Relaxed structures from a DFT study of CH3CH2CH2CH2 adsorbed on Si-terminated HfSi(210) (axes b < c < a)

They can include metastable forms and reference structures, such as a clean host or a free molecule. Learned potentials proposed many of the starting structures, and made any amorphous part.

A slab (C4H9Hf24Si24), relaxed in rev-vdW-DF2 with the first 20 atoms held:
61
Lattice="11.48 0 0 -4.7718 9.3161 0 0 0 25" pbc="T T F"
Si 0.788 1.233 6
Si 4.815 4.577 6
Si -1.598 5.891 6
Si 2.429 9.235 6
Hf 9.566 1.217 6.156
Hf 3.223 2.393 6.156
Hf 7.18 5.875 6.156
Hf 0.837 7.051 6.156
Hf 6.514 2.595 6.669
Hf 0.172 3.771 6.669
Hf 4.129 7.253 6.669
Hf -2.214 8.428 6.669
Si 4.923 0.411 6.825
Si 8.95 3.754 6.825
Si 2.537 5.069 6.825
Si 6.564 8.412 6.825
Si 2.329 3.303 8.543
Si 7.395 4.618 8.543
Si -0.057 7.961 8.543
Si 5.009 9.276 8.543
Hf 4.689 4.618 8.746
Hf 0.74 1.109 8.762
Hf -1.641 5.765 8.753
Hf 2.306 9.272 8.756
Hf 4.032 1.345 9.241
Hf 1.646 5.997 9.224
Hf 6.801 7.137 9.234
Hf 9.184 2.482 9.253
Si 0.08 3.756 9.348
Si -2.305 8.421 9.345
Si 6.46 2.529 9.361
Si 4.078 7.182 9.415
Hf 2.237 3.344 11.178
Hf 7.401 4.537 11.184
Hf -0.137 8.005 11.172
Hf 4.996 9.188 11.21
Si 4.955 3.328 11.325
Si -2.511 6.745 11.334
Si 2.564 7.98 11.319
Si -0.141 2.077 11.372
Hf 1.61 0.097 11.622
Hf 6.749 1.239 11.631
Hf -0.798 4.745 11.617
Hf 4.359 5.908 11.884
Si 1.565 5.871 12.014
Si 6.717 7.203 12.018
Si 4.005 1.209 12.065
Si 9.046 2.546 12.062
H 4.775 8.907 13.655
C 4.331 6.157 14.132
H 4.864 5.177 14.253
H 2.437 8.219 14.347
H 3.31 5.975 14.508
H 7.55 0.612 14.74
C 4.544 8.652 14.722
H 6.114 7.189 14.794
C 5.025 7.224 14.98
C 3.058 8.883 14.967
H 9.912 0.048 15.317
H 2.799 8.699 16.022
H 4.891 7.016 16.061

A slab (C4H9Hf24Si24), relaxed in rev-vdW-DF2 with the first 20 atoms held:
61
Lattice="11.48 0 0 -4.7718 9.3161 0 0 0 25" pbc="T T F"
Si 0.788 1.233 6
Si 4.815 4.577 6
Si -1.598 5.891 6
Si 2.429 9.235 6
Hf 9.566 1.217 6.156
Hf 3.223 2.393 6.156
Hf 7.18 5.875 6.156
Hf 0.837 7.051 6.156
Hf 6.514 2.595 6.669
Hf 0.172 3.771 6.669
Hf 4.129 7.253 6.669
Hf -2.214 8.428 6.669
Si 4.923 0.411 6.825
Si 8.95 3.754 6.825
Si 2.537 5.069 6.825
Si 6.564 8.412 6.825
Si 2.329 3.303 8.543
Si 7.395 4.618 8.543
Si -0.057 7.961 8.543
Si 5.009 9.276 8.543
Hf 4.686 4.606 8.744
Hf 0.737 1.102 8.764
Hf -1.643 5.76 8.773
Hf 2.301 9.27 8.751
Hf 4.022 1.335 9.242
Hf 9.173 2.483 9.251
Hf 1.654 5.987 9.255
Hf 6.799 7.141 9.253
Si 4.071 7.178 9.344
Si -2.305 8.405 9.348
Si 6.447 2.526 9.351
Si 0.075 3.749 9.373
Hf 2.23 3.279 11.163
Hf 7.355 4.519 11.192
Hf -0.164 7.992 11.177
Hf 4.972 9.175 11.184
Si -0.165 2.05 11.348
Si 2.545 8.004 11.274
Si 4.928 3.328 11.357
Si -2.537 6.712 11.379
Hf 1.581 0.061 11.625
Hf 6.716 1.241 11.619
Hf 4.334 5.907 11.628
Hf -0.811 4.709 11.695
Si 3.971 1.175 12.058
Si 9.009 2.517 12.055
Si 1.583 5.856 12.079
Si 6.636 7.18 12.077
H 3.688 5.872 13.75
C 2.552 5.858 13.796
H -0.406 3.743 13.933
H -0.591 5.581 13.939
H 2.184 3.721 14.075
H 2.334 6.811 14.307
C -0.442 4.664 14.556
C 2.175 4.653 14.677
H -1.34 4.571 15.183
H 2.959 4.514 15.442
C 0.83 4.777 15.406
H 0.809 5.732 15.961
H 0.791 3.98 16.166

A slab (C4H9Hf24Si24), relaxed in rev-vdW-DF2 with the first 20 atoms held:
61
Lattice="11.48 0 0 -4.7718 9.3161 0 0 0 25" pbc="T T F"
Si 0.788 1.233 6
Si 4.815 4.577 6
Si -1.598 5.891 6
Si 2.429 9.235 6
Hf 9.566 1.217 6.156
Hf 3.223 2.393 6.156
Hf 7.18 5.875 6.156
Hf 0.837 7.051 6.156
Hf 6.514 2.595 6.669
Hf 0.172 3.771 6.669
Hf 4.129 7.253 6.669
Hf -2.214 8.428 6.669
Si 4.923 0.411 6.825
Si 8.95 3.754 6.825
Si 2.537 5.069 6.825
Si 6.564 8.412 6.825
Si 2.329 3.303 8.543
Si 7.395 4.618 8.543
Si -0.057 7.961 8.543
Si 5.009 9.276 8.543
Hf 4.683 4.613 8.75
Hf 2.298 9.264 8.745
Hf 0.744 1.102 8.771
Hf -1.649 5.761 8.761
Hf 1.637 5.993 9.233
Hf 4.046 1.329 9.27
Si 6.456 2.523 9.346
Hf 9.179 2.485 9.252
Si 0.079 3.748 9.346
Hf 6.789 7.144 9.256
Si 4.061 7.184 9.35
Si -2.304 8.407 9.36
Hf 2.215 3.321 11.176
Hf 7.351 4.519 11.184
Hf -0.163 7.943 11.191
Hf 4.958 9.178 11.194
Si 4.922 3.343 11.26
Si 2.541 7.979 11.345
Si -0.169 2.06 11.373
Si -2.557 6.713 11.362
Hf 1.551 0.054 11.63
Hf 6.708 1.245 11.631
Hf -0.814 4.718 11.619
Hf 4.331 5.897 11.619
Si 1.592 5.813 12.03
Si 3.946 1.183 12.129
Si 9.009 2.526 12.074
Si 6.624 7.193 12.073
H -0.411 7.977 13.55
H 6.12 1.298 13.776
C 4.986 1.365 13.815
H 4.81 2.394 14.162
H 1.18 8.105 14.349
C 0.097 8.217 14.52
C 4.542 0.345 14.873
H 3.454 0.451 15.032
H -0.125 6.175 15.232
C -0.395 7.197 15.538
H -1.49 7.242 15.647
H 5.024 0.592 15.837
H 0.052 7.382 16.527

A slab (C4H9Hf24Si24), relaxed in rev-vdW-DF2 with the first 20 atoms held:
61
Lattice="11.48 0 0 -4.7718 9.3161 0 0 0 25" pbc="T T F"
Si 0.788 1.233 6
Si 4.815 4.577 6
Si -1.598 5.891 6
Si 2.429 9.235 6
Hf 9.566 1.217 6.156
Hf 3.223 2.393 6.156
Hf 7.18 5.875 6.156
Hf 0.837 7.051 6.156
Hf 6.514 2.595 6.669
Hf 0.172 3.771 6.669
Hf 4.129 7.253 6.669
Hf -2.214 8.428 6.669
Si 4.923 0.411 6.825
Si 8.95 3.754 6.825
Si 2.537 5.069 6.825
Si 6.564 8.412 6.825
Si 2.329 3.303 8.543
Si 7.395 4.618 8.543
Si -0.057 7.961 8.543
Si 5.009 9.276 8.543
Hf 2.304 9.274 8.734
Hf 0.742 1.111 8.759
Hf 4.691 4.61 8.765
Hf -1.646 5.771 8.757
Hf 4.029 1.339 9.232
Hf 9.181 2.483 9.243
Hf 1.646 6.004 9.233
Si 0.078 3.766 9.344
Hf 6.795 7.141 9.251
Si -2.31 8.419 9.348
Si 6.468 2.518 9.428
Si 4.073 7.19 9.361
Hf 2.247 3.354 11.176
Hf 7.374 4.552 11.188
Hf -0.15 8.008 11.173
Hf 5.002 9.198 11.207
Si 2.562 7.984 11.291
Si -0.138 2.096 11.351
Si 4.959 3.33 11.366
Si -2.529 6.747 11.357
Hf 1.586 0.096 11.617
Hf -0.782 4.765 11.617
Hf 4.361 5.909 11.633
Hf 6.752 1.221 11.926
Si 3.955 1.217 12.037
Si 9.075 2.598 12.013
Si 1.611 5.875 12.049
Si 6.665 7.2 12.059
H 4.691 9.205 13.614
C 6.95 1.003 14.156
H 6.281 0.169 14.446
H 6.367 1.925 14.4
H 2.902 7.586 14.416
H 4.554 6.97 14.704
C 4.406 9.143 14.697
H 8.779 1.932 14.833
C 8.23 0.987 14.996
C 3.832 7.761 14.977
H 5.354 9.277 15.244
H 3.606 7.641 16.048
H 7.995 0.955 16.079

A slab (C4H9Hf24Si24), relaxed in rev-vdW-DF2 with the first 20 atoms held:
61
Lattice="11.48 0 0 -4.7718 9.3161 0 0 0 25" pbc="T T F"
Si 0.788 1.233 6
Si 4.815 4.577 6
Si -1.598 5.891 6
Si 2.429 9.235 6
Hf 9.566 1.217 6.156
Hf 3.223 2.393 6.156
Hf 7.18 5.875 6.156
Hf 0.837 7.051 6.156
Hf 6.514 2.595 6.669
Hf 0.172 3.771 6.669
Hf 4.129 7.253 6.669
Hf -2.214 8.428 6.669
Si 4.923 0.411 6.825
Si 8.95 3.754 6.825
Si 2.537 5.069 6.825
Si 6.564 8.412 6.825
Si 2.329 3.303 8.543
Si 7.395 4.618 8.543
Si -0.057 7.961 8.543
Si 5.009 9.276 8.543
Hf 4.689 4.617 8.748
Hf 0.74 1.11 8.761
Hf -1.64 5.767 8.752
Hf 2.306 9.273 8.758
Hf 4.033 1.347 9.243
Hf 9.182 2.482 9.25
Hf 1.646 5.998 9.223
Hf 6.801 7.138 9.238
Si 0.08 3.757 9.346
Si -2.305 8.423 9.345
Si 6.46 2.529 9.369
Si 4.079 7.182 9.417
Hf 2.237 3.342 11.174
Hf 7.396 4.541 11.187
Hf -0.139 8.007 11.172
Hf 4.993 9.192 11.203
Si 4.955 3.327 11.334
Si -2.515 6.748 11.334
Si 2.562 7.982 11.312
Si -0.142 2.079 11.368
Hf 1.607 0.098 11.624
Hf -0.798 4.749 11.613
Hf 6.751 1.239 11.651
Hf 4.357 5.903 11.89
Si 1.567 5.867 12.009
Si 6.712 7.214 12.028
Si 4 1.21 12.068
Si 9.052 2.552 12.051
H 4.404 8.776 13.723
C 4.248 6.152 14.147
H 6.884 0.336 14.197
H 3.841 5.14 14.373
H 2.375 7.215 14.398
H 5.272 6.161 14.564
C 3.96 8.638 14.736
C 3.392 7.219 14.834
H 8.114 1.417 14.941
C 7.686 0.405 14.969
H 4.805 8.761 15.435
H 7.172 0.274 15.935
H 3.253 6.99 15.91
